Sc5Si3 (P63/mcm, hexagonal), r2SCAN structure / LAK / vF (Fermi-surface average): 2.27 ×10⁵ m/s
LaAlSi2 (P-3m1, trigonal), r2SCAN structure / DFT (r2SCAN) / vF (Fermi-surface average): 6.96 ×10⁵ m/s
epsilon-AuSn2, r2SCAN structure, axes a < b < c / LAK / vF (Fermi-surface average): 6.12 ×10⁵ m/s
SrRu2As2 (I4/mmm, tetragonal), r2SCAN structure / DFT (r2SCAN) / vF (Fermi-surface average): 5.57 ×10⁵ m/s